First-principles data

optB88-vdW//rev-vdW-DF2 gives the reaction Rh(CH2CHCHCH2)(Cp)* → Rh(CH2CHCCH2)(Cp)* + H* on Rh(111) precovered with 7.6 CO per nm² (1.57 nm² cell) (remark: the same calculation in rev-vdW-DF2 missed its lab check on clean surfaces' barriers; an adsorbate's ring lies on the surface, and has nearly left its metal) an energy barrier for the surface reaction from the adsorbed initial state of 1.36 eV.

optB88-vdW//rev-vdW-DF2 predicts that CH3CH2OH* → CH3CHOH* + H* on Ir(111) already carrying 2.9 × 10¹⁴ PF3/cm² (1.03 nm² cell) (remark: the same calculation in rev-vdW-DF2 missed its lab check on clean surfaces' barriers) has an energy barrier for the surface reaction from the adsorbed initial state of 0.75 eV, a reverse reaction barrier with respect to separately adsorbed products of 0.96 eV and an ETS(covered) − ETS(clean), both relative to the gas phase of -0.10 eV.

r2SCAN+rVV10//rev-vdW-DF2 gives the reaction Ru(C2H5)Cp(CO)2* → Ru(C2H4)Cp(CO)2* + H* on Ru(0001) precovered with 10.1 O per nm² (1.59 nm² cell) (remark: the same calculation in rev-vdW-DF2 missed its lab check on clean surfaces' barriers) an energy barrier for the surface reaction from the adsorbed initial state of 1.20 eV.

r2SCAN+rVV10//rev-vdW-DF2 predicts that CH3OH* dissociation into CH3* and OH* on F-precovered Mo(321) (10.8 F/nm²) (1.11 nm² cell) (remark: the same calculation in rev-vdW-DF2 missed its lab check on clean surfaces' barriers; a structure isn't fully relaxed) has an energy barrier for the surface reaction from the adsorbed initial state of 0.90 eV, a reverse reaction barrier with respect to separately adsorbed products of 2.05 eV, an apparent activation barrier, referenced to the gas-phase reactant of 0.16 eV and an ETS(covered) − ETS(clean), both relative to the gas phase of 0.59 eV.